Calculated properties

At the PET-MAD-S 1.6 (machine-learned potential) level, the In_Al defect in ordered Ga₀.₇₅Al₀.₂₅N (space group Fmm2) (substitution level 1/4) shows a ΔE_sub of 3.5 eV. At the SevenNet-0 (machine-learned potential) level, the Cd_Ag defect (site 2 of 5) in Pd₄Ag₅Sn₃ (space group P3m1) (substitution level 1/20) shows a ΔE_sub of -0.2 eV. According to MS0, Mg substituting for Na in NaGaO2 (space group I-42d) (1 in 8) (remark: doubtful: it includes the strain energy of another functional's geometry) has a ΔE_sub of 0.6 eV. According to PET-OMat-S (machine-learned potential), the Ba_Ca defect in cotunnite-type calcium fluoride (substitution level 1/8) has a ΔE_sub of 0.7 eV. At the vdW-DF2 level, Ag substituting for Pb in PbRu2ZrO6 (space group R3) (1 in 4) (remark: doubtful: it includes the strain energy of another functional's geometry) shows a ΔE_sub of 1.3 eV. According to HSE, W substituting for Cd in CdIn2O4 (space group I41/amd) (1 in 4) (remark: doubtful: it includes the strain energy of another functional's geometry) has a ΔE_sub of 3.3 eV. According to SevenNet-0 (machine-learned potential), the Lu_V defect in VPd₃ (space group Pm-3m) (substitution level 1/8) has a ΔE_sub of -2.9 eV. At the SevenNet-l3i5 (machine-learned potential) level, the In_Mg defect in Ba₂SrMg (space group P4/mmm) (substitution level 1/8) shows a ΔE_sub of -0.8 eV. According to AM05, the Li_Ni defect in Ni₂In₃ (space group P-3m1) (substitution level 1/12) (remark: doubtful: it includes the strain energy of another functional's geometry) has a ΔE_sub of 0.1 eV. At the HSE level, C substituting for N (next to 1 Ge and 3 Si) in ZrGe2Si3N8 (space group Imm2) (1 in 16) (remark: doubtful: it includes the strain energy of another functional's geometry) shows a ΔE_sub of 3.6 eV. According to HSE, the Ge_Se defect (site 1 of 3) in Ag₃PSe₄ (space group Pmn2₁) (substitution level 1/16) has a ΔE_sub of 1.6 eV. At the HSE level, Re substituting for Sn in kesterite Cu2ZnSnSe4 (1 in 5) (remark: doubtful: it includes the strain energy of another functional's geometry) shows a ΔE_sub of 2.6 eV. At the r²SCAN+rVV10 level, the Al_Zn defect (next to 1 W, 5 Zn and 8 Zr) in Zr₄WZn₃ (space group P4/mmm) (substitution level 1/12) shows a ΔE_sub of -0.4 eV. According to mBEEF, the Nb_Hf defect (site 1 of 3) in HfTaC₂ (space group P3m1) (substitution level 1/9) (remark: doubtful: it includes the strain energy of another functional's geometry) has a ΔE_sub of 1.0 eV. According to GGA-PBEsol, the Te_I defect (site 2 of 2) in InSnI₃ (space group Cmcm) (substitution level 1/18) has a ΔE_sub of 1.4 eV. According to r²SCAN+SOC, Sn substituting for Zn in AuCu3Zn4 (space group P4/mmm) (1 in 16) (remark: doubtful: it includes the strain energy of another functional's geometry) has a ΔE_sub of 1.0 eV. At the PET-OMat-S (machine-learned potential) level, the Ga_Zn defect in ordered Mg₀.₂₅Cd₀.₂₅Zn₀.₅Te (space group Amm2) (substitution level 1/8) shows a ΔE_sub of 0.8 eV. According to rVV10, the Sb_V defect in VPt₂S₆ (space group P-3m1) (substitution level 1/4) has a ΔE_sub of 1.8 eV. According to rev-vdW-DF2, the Se_Te defect (site 8 of 8) in TiHf₂NbTe₈ (space group P1) (substitution level 1/16) has a ΔE_sub of -0.7 eV. At the GGA-PBEsol level, the Bi_Cu defect in stannite copper zinc germanium sulfide (space group I-42m) (substitution level 1/10) shows a ΔE_sub of 3.2 eV. According to r²SCAN+rVV10, Pd substituting for Hf in cubic Hf3N4 (space group I-43d) (1 in 12) has a ΔE_sub of 8.3 eV. According to GGA-PBEsol, Si substituting for As (4-fold site) in Mg4PbP2As2 (space group P4/mmm) (1 in 8) has a ΔE_sub of 0.8 eV. According to WC, the Mn_Ru defect in ruthenium dioxide (space group P4₂/mnm) (substitution level 1/8) (remark: doubtful: it includes the strain energy of another functional's geometry) has a ΔE_sub of -1.7 eV. At the r²SCAN+D3(BJ)-ATM level, the La_Ba defect in Ba₂WInO₆ (space group Fm-3m) (substitution level 1/8) shows a ΔE_sub of 0.6 eV.